Simulation summary

Within the study of a defect (r2SCAN+rVV10, against HSE06's band edges), a fluorine interstitial in ordered Hg0.75Cd0.25Te (P-43m) is found to have a mid-gap defect formation energy in the most favourable chemical-potential limit of 1.34 eV and an interstitial formation energy at mid-gap (elemental reference) of -1.94 eV.
Within the study of a defect (r2SCAN+rVV10, against HSE06's band edges), a lithium-on-cadmium substitution in Cd4BeTe5 (I-4) is found to have a mid-gap defect formation energy in the most favourable chemical-potential limit of -0.02 eV and a ΔHf of the defect at EF = E_VBM + Eg/2 on its energetically preferred site, in its most favorable growth limit of -0.02 eV.
Interstitial Al in Cu2HgSnSe3S (Cm) was studied in the study of a defect (r2SCAN, against HSE06's band edges), where its mid-gap defect formation energy in the most favourable chemical-potential limit equals 2.37 eV and its interstitial formation energy at mid-gap (elemental reference) equals -0.02 eV.
An oxygen interstitial in CuCd2GaSe4 (I-42m) was studied in the study of a defect (r2SCAN+rVV10, against HSE06's band edges), where its mid-gap defect formation energy in the most favourable chemical-potential limit equals 1.99 eV and its interstitial formation energy at mid-gap (elemental reference) equals -0.44 eV.
Bi on Zr's site in ZrO2 (Pca21) was studied in the study of a defect (r2SCAN, against HSE06's band edges), where its mid-gap defect formation energy in the most favourable chemical-potential limit equals 0.51 eV and its ΔHf of the defect at EF = E_VBM + Eg/2 on its energetically preferred site, in its most favorable growth limit equals 0.51 eV.
A hydrogen interstitial in BaCa6O(PO4)4 (R-3m) was studied in the study of a defect (r2SCAN, against HSE06's band edges), where its mid-gap defect formation energy in the most favourable chemical-potential limit equals 0.77 eV.
A sodium-on-magnesium substitution in rock-salt magnesium selenide (Fm-3m) was studied in the study of a defect (r2SCAN, against HSE06's band edges, with one trapped carrier's self-interaction removed), where its mid-gap defect formation energy in the most favourable chemical-potential limit equals -0.24 eV.
Within the study of a defect (r2SCAN, against HSE06's band edges), a palladium-on-lanthanum substitution in La2NHCl2 (Ibam) is found to have a mid-gap defect formation energy in the most favourable chemical-potential limit of 3.90 eV.
Interstitial Fe in In3GaO6 (R-3) was studied in the study of a defect (r2SCAN, against HSE06's band edges), where its mid-gap defect formation energy in the most favourable chemical-potential limit equals -0.39 eV and its interstitial formation energy at mid-gap (elemental reference) equals -0.39 eV.
A lead-on-zirconium substitution in Zr2ON2 (C2/m) was studied in the study of a defect (r2SCAN, against HSE06's band edges), where its mid-gap defect formation energy in the most favourable chemical-potential limit equals 3.93 eV.
An oxygen vacancy in hexagonal barium titanate was studied in the study of a defect (r2SCAN, against HSE06's band edges), where its mid-gap defect formation energy in the most favourable chemical-potential limit equals -3.62 eV.
Within the study of a defect (r2SCAN, against HSE06's band edges), a platinum-on-manganese substitution in 8-manganese tetraphosphide is found to have a mid-gap defect formation energy in the most favourable chemical-potential limit of 2.56 eV and a ΔHf of the defect at EF = E_VBM + Eg/2 on its energetically preferred site, in its most favorable growth limit of 2.56 eV.
Within the study of a defect (r2SCAN, against HSE06's band edges), a tin-on-molybdenum substitution in yttrium molybdate (Y2Mo3O12) (Pba2) is found to have a mid-gap defect formation energy in the most favourable chemical-potential limit of 4.34 eV.
Within the study of a defect (r2SCAN, against HSE06's band edges), Si on Ga's site in luzonite Ga3AlAs4 (P-43m) is found to have a mid-gap defect formation energy in the most favourable chemical-potential limit of 0.41 eV.
Within the study of a defect (r2SCAN+rVV10, against HSE06's band edges), interstitial Co in InGa7Sb8 (F-43m) is found to have a mid-gap defect formation energy in the most favourable chemical-potential limit of 2.39 eV and an interstitial formation energy at mid-gap (elemental reference) of 2.23 eV.
A rhodium-on-titanium substitution in β-bismuth tetratitanate was studied in the study of a defect (r2SCAN, against HSE06's band edges), where its mid-gap defect formation energy in the most favourable chemical-potential limit equals 0.66 eV.